HfVAl (space group No. 63)
functional: r²SCAN
NN V–Al separation: 2.64 angstrom
NN Hf–V separation: 2.78 angstrom